ordered Mg$_{2}$Sc$_{3}$Hf$_{0.5}$Zr$_{0.5}$ (space group I4/mmm) was studied in hybrid DFT (HSE06), where its computed band gap equals 0.0 eV.